DFT results

DFT-r2SCAN run on amorphous HfO2 with an OH surface density of 6.7 per nm², recoil ejection of Hf from the surface, Hf knocked outward at 0° to the surface normal, starting 4.27 Å below the highest atom, 7 Hf-O bonds to the substrate, 1.19 nm² supercell at 0 K (remark: not checked against measurements; a learned potential made the glass) finished: frozen-geometry removal energy E_rem of neutral Hf = 24.61 eV